GaN, Ti(Ga), charge 0, spin 1/2, about Cs symmetry, nucleus: N with 3 Ga at 1.93 to 1.96 Å and 1 Ti at 1.99 Å, 1.99 Å from the atom with the most spin by r2SCAN on HSE06 geometries (remark: in a test radical the isotropic part was over 25% off the all-electron value) → isotropic part of the nitrogen-14 hyperfine tensor -3.13 MHz, dipolar hyperfine coupling T of ¹⁴N (A∥ = A_iso + 2T) 0.29 MHz
β-Si3N4 (space group P63/m), C on Si's site next to P on Si's site, charge 0, spin 1/2, about C1 symmetry, nucleus: N with 1 P at 1.54 Å and 1 Si at 1.66 Å, 2.51 Å from the atom with the most spin by DFT-HSE06 → isotropic part of the nitrogen-14 hyperfine tensor 14.8 MHz, dipolar hyperfine coupling T of ¹⁴N (A∥ = A_iso + 2T) 1.14 MHz, ¹⁴N quadrupole coupling constant e²qQ/h 2.14 MHz, EFG asymmetry (Vxx − Vyy)/Vzz 0.25, local spin population from Voronoi analysis 0.027 electrons, Ns↑ − Ns↓ in the atom's PAW sphere 0.005 electrons
wurtzite AlN (space group P63mc), C on N's site, charge +2, spin 1/2, about Cs symmetry, nucleus: N with 1 C at 1.59 Å and 3 Al at 1.81 to 2.01 Å, 1.59 Å from the atom with the most spin by r2SCAN on HSE06 geometries (remark: this charge is never the stable one; the ground state is unsure; in a test radical the isotropic part was over 25% off the all-electron value) → isotropic part of the nitrogen-14 hyperfine tensor 6.88 MHz, dipolar hyperfine coupling T of ¹⁴N (A∥ = A_iso + 2T) 5.26 MHz
Si2N2O (space group Cmc21), O on N's site, charge 0, spin 1/2, about C1 symmetry, nucleus: N with 3 Si at 1.71 to 1.75 Å, 1.75 Å from the atom with the most spin, mean of 2 alike by DFT-HSE06 (remark: this charge is never the stable one) → isotropic part of the nitrogen-14 hyperfine tensor 23.8 MHz, dipolar hyperfine coupling T of ¹⁴N (A∥ = A_iso + 2T) 2.98 MHz, ¹⁴N quadrupole coupling constant e²qQ/h -2.15 MHz, EFG asymmetry (Vxx − Vyy)/Vzz 0.27, local spin population from Voronoi analysis 0.061 electrons, Ns↑ − Ns↓ in the atom's PAW sphere 0.008 electrons
cubic BN, C(B), charge 0, spin 1/2, about C3v symmetry, nucleus: N with 1 C at 1.46 Å and 3 B at 1.56 to 1.60 Å, 1.46 Å from the atom with the most spin, mean of 3 alike by DFT-HSE06 (remark: this charge is never the stable one) → isotropic part of the nitrogen-14 hyperfine tensor -4.86 MHz, dipolar hyperfine coupling T of ¹⁴N (A∥ = A_iso + 2T) 0.92 MHz, ¹⁴N quadrupole coupling constant e²qQ/h 2.33 MHz, EFG asymmetry (Vxx − Vyy)/Vzz 0.08, local spin population from Voronoi analysis 0.004 electrons, Ns↑ − Ns↓ in the atom's PAW sphere -0.002 electrons